| crystal | case | functional | remark | result |
|---|---|---|---|---|
| clean tungsten (110) surface | reaction Hf(NMe2)4 → C8H23HfN4* + H* (by C-H scission; Hf(NMe2)4 = tetrakis(dimethylamido)hafnium) at a full inhibitor layer of imidazole (bound by imidazole → C3H3N2* + ½ H2; 6.1 per nm²), less one molecule per cell,, surface cell area 1.48 nm², p = 10 Pa | transition-state theory on r2SCAN+rVV10 | not checked against measurements; the inhibitors move aside, over an unknown barrier; with estimated vibrations | log10 of the frequency factor for reaction of the adsorbed molecule in s⁻¹ at 250 °C 8.5; common logarithm of the forward reaction rate coefficient (per second, from the adsorbed state) at 250 °C -6.6 |
| non-crystalline SiO2 with 4.1 surface OH groups per square nanometer | reaction Mo(MeCp)(CO)2(NO) → Mo(MeCp)(CO)(NO)* + CO (Mo(MeCp)(CO)2(NO) = dicarbonyl(methylcyclopentadienyl)(nitrosyl)molybdenum) at a full inhibitor layer of (dimethylamino)trimethylsilane (bound by SiMe3(NMe2) + H* → SiC3H9* + C2H7N; 2.8 per nm²), 1.45 nm² supercell | ωB97M-V//r2SCAN+rVV10 | not checked against measurements; one patch of a glass that a learned potential made; the slab has a lower form | saddle-point energy relative to the isolated reactants 1.18 eV; activation barrier relative to the adsorbed state 1.86 eV; ΔE‡ shift of the TS level by the inhibitor (inhibited − uninhibited, best site on each) 0.68 eV; reaction energy from the separated reactants to the adsorbed products 0.82 eV; ΔE, separated reactants → separated products 0.96 eV |
| non-crystalline HfO2 with 6.7 surface OH groups per square nanometer | reaction C7H18NO3Si* + H* → C7H19NO3Si at a full inhibitor layer of (3-aminopropyl)triethoxysilane (bound by APTES + H* → SiC7H18NO2* + C2H6O; 1.7 per nm²), 1.19 nm² supercell | optB88-vdW//r2SCAN+rVV10 | r2SCAN+rVV10 missed its lab check on layers' densities and losses; one patch of a glass that a learned potential made; the reference surface relaxed to a lower form | activation energy barrier 1.26 eV; reaction energy to the adsorbed products 1.09 eV; ΔE_rxn to the separated products 4.11 eV; energy required to desorb the gaseous product 3.02 eV |
| bare TiN(100) | bis(acetylacetonato)dicarbonylruthenium adsorbed on a full inhibitor layer of butanethiol (bound by BuSH → C4H9S* + ½ H2; 5.6 per nm²), 1.78 nm² cell, gas at 10 Pa | transition-state theory on optB88-vdW//r2SCAN+rVV10 | not checked against measurements; the reference layer relaxed to a lower form; with estimated vibrations | log10 of the equilibrium fractional coverage by the intact molecule at 250 °C, ignoring reactions -9.5 |
| clean copper (111) surface | reaction [C6H6N]* + SiH2(NEt2)2 → NEt2* + [C6H6N]SiH2(NEt2) (SiH2(NEt2)2 = bis(diethylamino)silane) at a full inhibitor layer of aniline (bound by aniline → C6H6N* + ½ H2; 5.4 per nm²), 1.48 nm² supercell | optB88-vdW//r2SCAN+rVV10 | not checked against measurements; a surface atom is drawn up, over an unknown barrier | reaction energy from the separated reactants to the adsorbed products 1.20 eV |
| clean ruthenium (0001) surface | reaction [C5H14NSi]* + Ta(NtBu)(NMe2)3 → NMe2* + [C5H14NSi]Ta(NtBu)(NMe2)2* (Ta(NtBu)(NMe2)3 = (tert-butylimido)tris(dimethylamido)tantalum) at a full inhibitor layer of (dimethylamino)trimethylsilane (bound by SiMe3(NMe2) → SiC5H14N* + ½ H2; 1.9 per nm²), surface cell area 1.57 nm², p = 10 Pa | transition-state theory on r2SCAN+rVV10 | not checked against measurements; from a constrained structure, not a true saddle; with estimated vibrations | common logarithm of the forward reaction rate coefficient (per second, from the adsorbed state) at 250 °C -19.8 |
| Co(0001)-(1×1)-H with H in fcc sites | reaction MoO2Cl2 → MoO2Cl* + Cl*, 0.84 nm² supercell | r2SCAN+rVV10 | not checked against measurements | reaction energy from the separated reactants to the adsorbed products 0.76 eV |
| clean rhodium (111) surface | reaction Ru(EtCp)2 → C14H17Ru* + H* (by C-H scission; Ru(EtCp)2 = bis(ethylcyclopentadienyl)ruthenium) at a full inhibitor layer of aniline (bound by aniline → C6H6N* + ½ H2; 3.0 per nm²), surface cell area 0.99 nm², p = 10 Pa | transition-state theory on optB88-vdW//r2SCAN+rVV10 | not checked against measurements; crowded by its periodic images; its electronic state is in doubt; r2SCAN+rVV10's magnetism here may be an artefact; with estimated vibrations | activation energy for reaction out of the adsorbed state from the Arrhenius equation at 250 °C 1.70 eV; common logarithm of the forward reaction rate coefficient (per second, from the adsorbed state) at 250 °C -3.4 |
| amorphous Si3N4 with 4.3 NH2 and 4.3 NH per nm² | (1,3-cyclohexadiene)(methylcyclopentadienyl)iridium adsorbed, 1.16 nm² cell | transition-state theory on ωB97M-V//r2SCAN+rVV10 | not checked against measurements; one patch of a glass that a learned potential made; the slab has a lower form | Arrhenius desorption activation energy of the intact molecule at 250 °C 0.96 eV; log10 k_des (k_des in s⁻¹) for desorption of the intact molecule at 150 °C 6.7; log10 k_des (k_des in s⁻¹) for desorption of the intact molecule at 250 °C 8.9; log10 k_des (k_des in s⁻¹) for desorption of the intact molecule at 350 °C 10.4; log10 k_des (k_des in s⁻¹) for desorption of the intact molecule at 450 °C 11.4 |
| native oxide of molybdenum, modeled as amorphous MoO3 with 4.1 OH per nm² | MoCl5 adsorbed on a full inhibitor layer of bis(dimethylamino)dimethylsilane (bound by SiMe2(NMe2)2 + H* → SiC4H12N* + C2H7N; 2.0 per nm²), less one molecule per cell,, surface cell area 1.46 nm², p = 10 Pa | transition-state theory on HSE06-D3(BJ)//r2SCAN+rVV10 | not checked against measurements; it binds more strongly between the inhibitors; one patch of a glass that a learned potential made; rates may be too high at low temperature; with estimated vibrations | log10 of the equilibrium fractional coverage by the intact molecule at 400 °C, ignoring reactions -2.9 |